Calculated properties

## alpha2-Ti₃Al
WC results
calculated band gap: 0.00 eV
experiment: band gap = 0 eV (metallic, no gap)

## CaWS₄ (space group I4₁/a, #88)
mBJ results
calculated band gap: 1.39 eV

## Cd₆S₂Se₃Te (space group Cm, #8), -0.8% biaxial strain parallel to (001)
GW (G₀W₀@r2SCAN) results
calculated band gap: 1.29 eV

## CdHg3Zn4Te8 (space group P3m1)
LDA results
calculated band gap: 0.00 eV

## PrNiGe (space group P6₃/mmc, #194)
PBEsol results
calculated band gap: 0.00 eV

## WTiSeS3, sheet
r2SCAN results
calculated band gap: 0.00 eV

## MgScIr4 (space group F-43m), -0.5% uniaxial strain along [111]
HSE12s+SOC results
calculated band gap: 0.00 eV

## Ca2HgO2I2 (space group C2/m)
MGGAC results
calculated band gap: 3.33 eV

## Ga₄BPAs₄ (space group Imm2, #44)
HSE06 results
calculated band gap: 0.96 eV

## RbCrS2O8 (space group P-3), +1.2% shear strain between [0001] and [1-100]
HSE06 results
calculated band gap: 4.98 eV

## MgZn4S4Se (space group Imm2)
LDA results
calculated band gap: 1.82 eV

## SrPbGe₂O₆ (space group Fm3̄m, #225)
HSE06 results
calculated band gap: 1.25 eV

## SnMoSe₄ (space group I4₁md, #109)
r2SCAN results
calculated band gap: 0.00 eV

## Pb4SSe2Te (space group P2/m), at 1.5 GPa
HSE06 results
calculated band gap: 0.56 eV

## Cu₂SiS₂Se (space group Imm2, #44)
B1WC results
remark: doubtful
calculated band gap: 1.27 eV

## CuAgAl₂Te₄ (space group P1, #1)
sX-LDA results
calculated band gap: 0.49 eV